Calculated properties

pristine Mo(110), surface Mo atom (bonded to 10 Mo, and to Cl of the adsorbate; level with the adsorbate-free surface's top heavy atom; one of 4 alike) beside reacted HfCp2Cl2 (split into C10H9ClHf (on Mo), H (on Mo) and Cl (on Mo)), surface coverage 0.89 nm⁻²
functional: PBEsol ΔSCF on r2SCAN+rVV10 geometries
remark: its lab check passed, but had no case like this; other products may be lower
Mo 3d5/2 binding energy (referenced to the Fermi level, calibrated to one measured line): 227.70 eV
Mo 3d5/2 relative binding energy (substrate line set to zero): -0.20 eV